First-principles data

## BH decomposition (BH* → B* + H*) over Cl-modified Mo(110) with 8.9 Cl adatoms per nm², 1.12 nm² cell
r2SCAN+rVV10//rev-vdW-DF2 results
remark: the same calculation in rev-vdW-DF2 missed its lab check on clean surfaces' barriers; the surface itself rearranges; the layer rearranges into a higher form than its reference, and a lower one may exist; an adsorbed atom has sunk below the surface; the barrier may be too high, as the path starts above the reactants' lowest state
transition-state energy relative to the separately adsorbed products: 0.48 eV